Calculated properties

compound  space group  functional  result
Ba3Cu2RuO9  C2/m  r²SCAN+U  mean Bader basin volume (Ba) 20.9 Å³; mean Bader basin volume (Cu) 8.5 Å³; mean Bader basin volume (Ru) 8.8 Å³; mean Bader basin volume (O) 12.0 Å³
CsNiScF6 (cesium nickel scandium fluoride)  Imma  r²SCAN+U  mean Bader basin volume (Cs) 39.0 Å³; mean Bader basin volume (Ni) 8.7 Å³; mean Bader basin volume (Sc) 8.0 Å³; mean Bader basin volume (F) 15.3 Å³
SrAgZnGe2 (strontium silver zinc germanide)  I-4m2  r2SCAN meta-GGA  mean Bader basin volume (Sr) 18.9 Å³; mean Bader basin volume (Ag) 21.4 Å³; mean Bader basin volume (Zn) 16.8 Å³; mean Bader basin volume (Ge) 23.6 Å³
K2LiMnCl6 (potassium lithium manganese chloride)  P-3m1  r²SCAN+U+rVV10  mean Bader basin volume (K) 21.9 Å³; mean Bader basin volume (Li) 3.4 Å³; mean Bader basin volume (Mn) 9.3 Å³; mean Bader basin volume (Cl) 29.9 Å³
Fr-Ag-Bi compound Fr2AgBi  Cmcm  r²SCAN+rVV10  mean Bader basin volume (Fr) 46.1 Å³; mean Bader basin volume (Ag) 34.3 Å³; mean Bader basin volume (Bi) 50.9 Å³
ZrPt3Si2 (zirconium platinum silicide)  C2/m  r2SCAN meta-GGA  mean Bader basin volume (Zr) 14.1 Å³; mean Bader basin volume (Pt) 20.6 Å³; mean Bader basin volume (Si) 10.2 Å³
TaW4Ge2Si8  I4/mmm  r2SCAN meta-GGA  mean Bader basin volume (Ta) 13.9 Å³; mean Bader basin volume (W) 15.4 Å³; mean Bader basin volume (Ge) 15.1 Å³; mean Bader basin volume (Si) 12.9 Å³
Rb2MgNiF6 (rubidium magnesium nickel fluoride)  P4/mmm  r²SCAN+U  mean Bader basin volume (Rb) 20.9 Å³; mean Bader basin volume (Mg) 4.6 Å³; mean Bader basin volume (Ni) 8.8 Å³; mean Bader basin volume (F) 13.2 Å³
scandium(III) telluride  P-31c  r²SCAN+rVV10  mean Bader basin volume (Sc) 11.7 Å³; mean Bader basin volume (Te) 42.1 Å³
Y5Bi4P (yttrium bismuth phosphide)  I4/m  r²SCAN+rVV10  mean Bader basin volume (Y) 17.0 Å³; mean Bader basin volume (Bi) 43.4 Å³; mean Bader basin volume (P) 35.4 Å³
NdRuSi2 (neodymium ruthenium silicide)  P2_1/m  r2SCAN meta-GGA  mean Bader basin volume (Nd) 19.5 Å³; mean Bader basin volume (Ru) 20.3 Å³; mean Bader basin volume (Si) 17.1 Å³
Sc3Bi2Te (scandium bismuth telluride)  Fddd  r²SCAN+rVV10  mean Bader basin volume (Sc) 12.7 Å³; mean Bader basin volume (Bi) 40.3 Å³; mean Bader basin volume (Te) 39.0 Å³